{"compound": "PtNiCuAl3", "space_group": "R3m", "system": "Sn substituting for Al (next to 3 Al, 3 Cu, 3 Ni and 1 Pt), 1 in 12", "method": "r2SCAN", "substitutional energy [eV]": 0.38}
{"compound": "BC8 C", "system": "substitutional Al (AlC), 1 out of 32", "method": "vdW-DF-C09", "remark": "doubtful: it includes the strain energy of another functional's geometry", "substitutional energy [eV]": 5.19}
{"compound": "MgAl", "space_group": "#166", "system": "Ge incorporated on the Al sublattice (GeAl), 1 out of 16", "method": "PBE", "substitutional energy [eV]": -0.16}
{"compound": "Al4As3Sb", "space_group": "#25", "system": "Se incorporated on the Sb sublattice (SeSb), 1 out of 4", "method": "PBE", "substitutional energy [eV]": -0.18}
{"compound": "chalcopyrite CuInSe2", "space_group": "I-42d", "system": "Cd substituting for In, 1 in 8", "method": "PBEsol", "substitutional energy [eV]": 0.24}
{"compound": "MgZnO2", "space_group": "#6", "system": "Sb incorporated on the Mg sublattice (SbMg) (site 3 of 3), 1 out of 6", "method": "r2SCAN", "substitutional energy [eV]": 6.20}
{"compound": "SrNb3O6", "space_group": "#160", "system": "Y incorporated on the Sr sublattice (YSr), 1 out of 7", "method": "PBE", "remark": "doubtful: it includes the strain energy of another functional's geometry", "substitutional energy [eV]": -0.53}
{"compound": "ThOs2B2", "space_group": "#70", "system": "La incorporated on the Th sublattice (LaTh), 1 out of 6", "method": "r2SCAN+D3(BJ)-ATM", "remark": "doubtful: it includes the strain energy of another functional's geometry", "substitutional energy [eV]": 0.14}
{"compound": "SnGe4SiN8", "space_group": "#12", "system": "Sb incorporated on the Ge sublattice (SbGe) (4-fold site), 1 out of 8", "method": "PBE", "remark": "doubtful: it includes the strain energy of another functional's geometry", "substitutional energy [eV]": 2.50}
{"compound": "Al2AsSb", "space_group": "#1", "system": "Se incorporated on the As sublattice (SeAs) (site 3 of 3), 1 out of 6", "method": "PET-OMat-S (machine-learned potential)", "substitutional energy [eV]": 0.04}
{"compound": "Ga5AlP3As3", "space_group": "#6", "system": "Te incorporated on the As sublattice (TeAs) (site 2 of 3), 1 out of 6", "method": "PET-OMat-S (machine-learned potential)", "substitutional energy [eV]": 0.62}
{"compound": "Mo2Se3Te", "space_group": "#156", "system": "N incorporated on the Se sublattice (NSe) (site 3 of 3), -1.5% (0001) epitaxial strain, dopant fraction 1/12", "method": "r2SCAN+D3(BJ)", "remark": "doubtful: it includes the strain energy of another functional's geometry", "substitutional energy [eV]": 1.15}
{"compound": "AlInGa2O6", "space_group": "#146", "system": "Hg incorporated on the Al sublattice (HgAl), 1 out of 4", "method": "PBE", "remark": "doubtful: it includes the strain energy of another functional's geometry", "substitutional energy [eV]": 9.03}
{"compound": "gamma-GaSe", "system": "Ge incorporated on the Ga sublattice (GeGa) (site 2 of 2), 1 out of 14", "method": "LDA", "remark": "doubtful: it includes the strain energy of another functional's geometry", "substitutional energy [eV]": 1.64}
{"compound": "WGeSi", "space_group": "#107", "system": "Ni incorporated on the Si sublattice (NiSi), 1 out of 9", "method": "PBEsol", "substitutional energy [eV]": 1.17}
{"compound": "KY2CuS4", "space_group": "#63", "system": "As incorporated on the S sublattice (AsS) (next to 4 Y), 1 out of 16", "method": "r2SCAN+D3(BJ)", "remark": "doubtful: it includes the strain energy of another functional's geometry", "substitutional energy [eV]": 3.03}